formula	space group	theory	result
TlSb₃F₁₈	P3̄	HSE06 hybrid DFT	computed direct band gap 4.92 eV; bandgap calculated with spin–orbit coupling (SOC) 4.93 eV; computed SOC-corrected minimum direct gap 4.93 eV
RbNa₂Hg₂Br₇	Imm2	r2SCAN+rVV10	computed direct band gap 1.74 eV; bandgap calculated with spin–orbit coupling (SOC) 1.07 eV
LiSr₂CuN₂	P4₂/mnm	HSE06 hybrid DFT	computed direct band gap 1.32 eV; bandgap calculated with spin–orbit coupling (SOC) 1.32 eV
NH₄Fe(HCO₂)Cl₂	C2/c	HSE06 hybrid DFT	computed direct band gap 3.68 eV
RhZr₆Br₁₅	Im3̄m	r2SCAN+rVV10	computed direct band gap 1.12 eV
Rb₃YSc₂Se₆	C2/m	HSE06 hybrid DFT	computed direct band gap 3.07 eV; bandgap calculated with spin–orbit coupling (SOC) 2.29 eV; computed SOC-corrected minimum direct gap 3.04 eV
LaMnInSe₃	Cmcm	HSE06 hybrid DFT	computed direct band gap 2.05 eV
CsK₂PuF₆	R3	HSE06 hybrid DFT	computed direct band gap 3.52 eV
CeSbBr₆	C2/m	HSE06 hybrid DFT	computed direct band gap 3.22 eV
FeIn₂SbO₇	Imma	r2SCAN+U	computed direct band gap 1.19 eV; bandgap calculated with spin–orbit coupling (SOC) 1.06 eV
InCrMo₂O₈	P3̄m1	HSE06 hybrid DFT	computed direct band gap 3.52 eV
Fr₄NaCl₅	R3̄m	HSE06 hybrid DFT	computed direct band gap 5.47 eV; bandgap calculated with spin–orbit coupling (SOC) 5.32 eV; computed SOC-corrected minimum direct gap 5.39 eV
LiTl₃O₄	I4̄2m	r2SCAN meta-GGA	computed direct band gap 0.44 eV; bandgap calculated with spin–orbit coupling (SOC) 0.17 eV
K₂FeAlB₂P₄O₁₆(OH)₂	P1	HSE06 hybrid DFT	computed direct band gap 4.22 eV
Bi2Se2S	R-3m	GW (G0W0@r2SCAN)	computed direct band gap 0.86 eV; QP renormalization factor Z_VBM 0.76; Z factor at the conduction band edge 0.79
MgCdTe₂	P3m1	GW (G0W0@r2SCAN)	computed direct band gap 2.63 eV; QP renormalization factor Z_VBM 0.78; Z factor at the conduction band edge 0.80; bandgap calculated with spin–orbit coupling (SOC) 2.37 eV; computed SOC-corrected minimum direct gap 2.37 eV
RhTe₂Br	C2/m	HSE06 hybrid DFT	computed direct band gap 1.25 eV; bandgap calculated with spin–orbit coupling (SOC) 0.54 eV; computed SOC-corrected minimum direct gap 1.08 eV
Rb2CuTaSe4	Fddd	HSE06 hybrid DFT	computed direct band gap 3.08 eV; bandgap calculated with spin–orbit coupling (SOC) 2.86 eV; computed SOC-corrected minimum direct gap 3.03 eV
C₆H₉ClINO	P2₁/c	r2SCAN+rVV10	computed direct band gap 3.89 eV; bandgap calculated with spin–orbit coupling (SOC) 3.78 eV
YCoW₂O₈	P2	HSE06 hybrid DFT	computed direct band gap 1.46 eV
C4H4Ag2O4S	P21/c	HSE06 hybrid DFT	computed direct band gap 4.07 eV; bandgap calculated with spin–orbit coupling (SOC) 3.83 eV
KLiAgCl₃	P2₁/m	HSE06 hybrid DFT	computed direct band gap 4.35 eV; bandgap calculated with spin–orbit coupling (SOC) 4.32 eV
TaOBrCl2	C2/m	HSE06 hybrid DFT	computed direct band gap 3.79 eV; bandgap calculated with spin–orbit coupling (SOC) 3.70 eV; computed SOC-corrected minimum direct gap 3.70 eV
RbZrCl₅	C2/c	HSE06 hybrid DFT	computed direct band gap 4.22 eV; bandgap calculated with spin–orbit coupling (SOC) 4.15 eV